{"compound": "ThCr2Si2-type BaPd2As2", "space_group": "I4/mmm", "system": "Co substituting for Pd, 1 in 10", "method": "GGA-PBEsol", "energy of substitution [eV]": 0.8}
{"compound": "In12P6As3BiSb2", "space_group": "P1", "method": "PET-OMat-S (machine-learned potential)", "compression modulus [GPa]": 46}
{"compound": "WGeSi", "space_group": "C2/m", "system": "(001) facet, film 18.1 angstroms in thickness", "method": "GGA-PBE", "work function φ [eV]": 4.7}
{"compound": "ordered Ge0.9375Si0.0625", "space_group": "P3m1", "system": "neutral Va_Ge center (site 10 of 15), 48-atom simulation cell", "method": "GGA-PBE", "remark": "doubtful", "total magnetization of the cell [μ_B]": 0.422, "largest atomic spin magnetic moment [μ_B]": 0.025}
{"compound": "CSi2", "space_group": "P3m1", "system": "(11-20) facet, film 6.4 angstroms in thickness", "method": "DFT-LDA", "ionization potential (IP) [eV]": 5.1}
{"compound": "NaHS", "space_group": "P21/m", "system": "(010) surface, 9.0 Å film", "method": "PET-OMAD-S+D3(BJ) (machine-learned potential)", "γ_surf [J m⁻²]": 0.5}
{"compound": "zinc-blende GaP", "system": "Ge_P center, 1 of 16 replaced", "method": "PET-MAD-S 1.6 (machine-learned potential)", "energy of substitution [eV]": 1.7}
{"compound": "CdZnS2", "space_group": "R3m", "system": "neutral S vacancy (next to 1 Cd and 3 Zn), 28-atom cell, from the pure elements", "method": "PET-OMat-S (machine-learned potential)", "formation energy [eV]": 3.0}
{"compound": "TiSnF8", "space_group": "Cmmm", "system": "sheet, 1 monolayer", "method": "PBE+D3(BJ)", "electron affinity (EA) [eV]": 6.8}
{"compound": "WC-type NbN", "space_group": "P-6m2", "system": "(11-20) surface, 14.6 Å film", "method": "GGA-PBEsol", "work function φ [eV]": 3.8, "measured": "NbN (phase not stated): work function = 3.92 eV"}
{"compound": "MgZr3", "space_group": "Pm-3m", "system": "(111) facet, film 10.2 angstroms in thickness", "method": "GGA-PBE", "density of states within about 0.2 eV of the Fermi energy [states/eV per atom]": 1.254}
{"compound": "NiN2O6", "space_group": "Pa-3", "system": "Si substituting for N, 1 in 8", "method": "GGA-PBE", "total magnetization of the cell [μ_B]": 6.998, "largest atomic spin magnetic moment [μ_B]": 1.576}
{"compound": "Se2S", "space_group": "C2", "method": "PET-OMat-S+D3(BJ) (machine-learned potential)", "average volume per atom [Å^3/atom]": 24}
{"compound": "NaH", "space_group": "Fm-3m", "system": "neutral Va_H center, 32-atom supercell, H-rich conditions", "method": "GGA-PBE", "remark": "doubtful: it includes the strain energy of another functional's geometry", "formation energy [eV]": 1.1}
{"compound": "NaScSi2O6", "space_group": "C2/c", "system": "(001) surface, 5.1 Å film", "method": "GGA-PBEsol", "average nearest-neighbor distance [Å]": 1.708, "geometric slab thickness excluding atomic radii [Å]": 5.000, "separation of the closest pair of atoms [Å]": 1.562}
{"compound": "ZrSeTe", "space_group": "P-6m2", "system": "As substituting for Te, 25% As", "method": "PBE+D3(BJ)", "remark": "doubtful: the average over energy may be far from the value at the Fermi level itself, and can even change the other way", "density of states within about 0.4 eV of the Fermi energy [states/eV per atom]": 0.544}
{"compound": "ordered Al0.5Ga1.5O3", "space_group": "Cm", "system": "neutral Va_Ga center (site 3 of 3), 30-atom simulation cell", "method": "revTPSS", "total magnetization of the cell [μ_B]": 3, "largest atomic spin magnetic moment [μ_B]": 0.635}
{"compound": "ZrSnS2Se2", "space_group": "P2/m", "system": "sheet, 1 monolayer", "method": "DFT-LDA", "remark": "doubtful: it includes the strain energy of another functional's geometry", "E_f [eV per atom]": -0.9}
{"compound": "Bi2Sb2S3TeSe2", "space_group": "Pm", "method": "SevenNet-0+D3(BJ) (machine-learned potential)", "E_f [eV per atom]": -0.3}
{"compound": "beta-MnO2", "space_group": "P42/mnm", "system": "(100) facet, film 6.7 angstroms in thickness", "method": "GGA-PBEsol", "remark": "not the ground state", "work function φ [eV]": 6.9, "measured": "MnO2 (β, P42/mnm): work function = 5.38 eV (pyrolytic, n-type, high vacuum after heat treatment)"}
{"compound": "Al3In5Ga2As10", "space_group": "Pm", "method": "PET-OMAD-S+D3(BJ) (machine-learned potential)", "G_VRH [GPa]": 28.80, "Young's modulus E in the Hill approximation [GPa]": 75.13, "highest zone-center phonon frequency of the computed cell [cm-1]": 366.2, "energy of mixing ΔE_mix (reference states: In4GaAs5 and Al4GaAs5, both in space group Cm) [meV per atom]": 3.622, "VRH Poisson's ratio": 0.304, "calculated Vickers hardness (empirical relation) [GPa]": 4.348}
{"compound": "ZnGeN2", "space_group": "R3m", "method": "HSE", "calculated band gap [eV]": 0.3, "measured": "ZnGeN2 (Pna21): band gap = 3.3 eV (approximate value)"}
{"compound": "GaFeO3", "space_group": "R32", "system": "In_Ga center, 1 of 8 replaced", "method": "GGA-PBE", "remark": "not the ground state", "energy of substitution [eV]": 0.9}
{"compound": "ordered GaP0.5Sb0.5", "space_group": "P3m1", "system": "(11-20) facet, film 4.1 angstroms in thickness", "method": "GGA-PBE", "remark": "doubtful: it includes the strain energy of another functional's geometry", "γ_surf [J m⁻²]": 0.4}